First-principles data

RPBE//rev-vdW-DF2 predicts that adsorbed CH$_3$OH splitting into adsorbed CH$_3$ and OH on Rh(111) predosed with 1.9 (EtCp) per nm² (surface cell area 1.57 nm²) has a forward barrier E$_a$,fwd, referenced to the adsorbed reactant of 2.32 eV, a reverse activation barrier from the separately adsorbed products of 2.01 eV and a transition-state energy referenced to the vapour-phase reactant of 2.34 eV.
optB88-vdW//rev-vdW-DF2 gives the reaction CH2CH* → C2H2* + H* on Ir(100) (remark: the same calculation in rev-vdW-DF2 missed its lab check) a forward barrier E$_a$,fwd, referenced to the adsorbed reactant of 0.27 eV.